DFT results

## Pt-Au-Cu compound Pt$_2$Au$_2$Cu$_3$ (#2), (0 1 0)-oriented surface, film thickness 10.7 Å
r2SCAN+SOC results
density of states N(E) averaged over approximately E$_F$ ± 0.2 eV: 0.470 states/eV per atom

## LaPd$_4$Ge$_2$ (lanthanum palladium germanide) (#136), (0 0 1)-oriented surface, film thickness 7.9 Å
DFT-r2SCAN results
density of states N(E) averaged over approximately E$_F$ ± 0.2 eV: 0.747 states/eV per atom

## CmAs, (001) film, about 12 Å thick
HISS results
density of states N(E) averaged over approximately E$_F$ ± 0.2 eV: 0.055 states/eV per atom
spin polarization near E$_F$: 94.21 %
max. atomic spin moment m$_s$: 6.838 Bohr magnetons

## Y6Ga2Al (P-62m), (10-10) surface, 20.2 Å film
DFT-HSE06 results
density of states N(E) averaged over approximately E$_F$ ± 0.2 eV: 0.915 states/eV per atom

## Ba$_2$Ga$_3$Si (barium gallium silicide) (#187), (11-20)-oriented surface, film thickness 4.3 Å
GAM results
density of states N(E) averaged over approximately E$_F$ ± 0.2 eV: 0.793 states/eV per atom

## Fe-Zn-Ga compound Fe$_4$ZnGa (#12)
WC results
density of states N(E) averaged over approximately E$_F$ ± 0.2 eV: 0.391 states/eV per atom
spin polarization near E$_F$: 17.55 %
max. atomic spin moment m$_s$: 2.259 Bohr magnetons

## Pt-In compound Pt$_4$In (#87), (1 0 0)-oriented surface, film thickness 12.5 Å
mBEEF results
density of states N(E) averaged over approximately E$_F$ ± 0.2 eV: 0.860 states/eV per atom

## Au-Sn compound Au$_3$Sn$_4$, (100) surface slab, ca. 8 Å thick, in the ordered crystal's own setting, outermost Sn sites occupied by In
DFT-PBEsol results
density of states N(E) averaged over approximately E$_F$ ± 0.2 eV: 0.444 states/eV per atom

## VMo$_4$Ge$_3$ (vanadium molybdenum germanide) (#140), (1 0 1)-oriented surface, film thickness 10.9 Å
vdW-DF3-opt1 results
density of states N(E) averaged over approximately E$_F$ ± 0.2 eV: 0.766 states/eV per atom

## Ca-Au-Al compound CaAuAl (#129), (1 0 0)-oriented surface, film thickness 6.4 Å
DFT-HSE06 results
density of states N(E) averaged over approximately E$_F$ ± 0.2 eV: 0.538 states/eV per atom

## Sr-La-In compound SrLa$_5$In$_6$ (#71), (0 0 1)-oriented surface, film thickness 8.3 Å
BLYP results
density of states N(E) averaged over approximately E$_F$ ± 0.2 eV: 1.365 states/eV per atom

## Au-Pd-In-Sn compound AuPd$_2$InSn$_2$, (10-10) surface slab, ~12 Å thick, indexed on the ordered crystal's axes
DFT-PBEsol results
density of states N(E) averaged over approximately E$_F$ ± 0.2 eV: 0.379 states/eV per atom

## Ti-Ag compound Ti$_3$Ag (#129), (1 0 0)-oriented surface, film thickness 4.3 Å
DFT-PBEsol results
remark: doubtful: the cell's symmetry or starting geometry may have kept it from a lower structure
density of states N(E) averaged over approximately E$_F$ ± 0.2 eV: 1.404 states/eV per atom

## HfNiGe (P63mc), (10-10) surface, 7.0 Å film
BEEF-vdW results
density of states N(E) averaged over approximately E$_F$ ± 0.2 eV: 0.733 states/eV per atom

## Ta-Ni-Al compound TaNi$_2$Al$_5$ (#139), (1 0 0)-oriented surface, film thickness 7.9 Å
SG4 results
density of states N(E) averaged over approximately E$_F$ ± 0.2 eV: 0.373 states/eV per atom

## MgRuIrGe (magnesium ruthenium iridium germanide) (#216)
DFT (LDA) results
density of states N(E) averaged over approximately E$_F$ ± 0.2 eV: 0.405 states/eV per atom
mean Fermi velocity ⟨v$_F$⟩: 6.282 10⁵ m/s